PBEsol run on α-quartz SiO2(0001) (9.7 geminal silanols nm⁻²), band of the O-H stretch of weakly hydrogen-bonded OH bonded to Si (one mode per cell) at the reacting site after the step O-H* + HfCl4 → O-HfCl3* + HCl, cell covering 1.4 square nanometres (remark: not checked against measurements; the product may have lower forms) finished: IIR per cell (E ⊥ surface) = 76 km/mol
r2SCAN+rVV10 run on bare (0001)-oriented β-Si3N4 surface, band of the rock of CH3 bonded to C (mixed with the rock of CH2 bonded to C and N; the 3rd highest in wavenumber of 3 such; one mode per cell) at the reacting site after the step Hf(NEtMe)4 → Hf(NEtMe)3* + NEtMe*, cell covering 1.5 square nanometres (remark: not checked against measurements; the product may have lower forms) finished: IIR per cell (E ⊥ surface) = 0.0 km/mol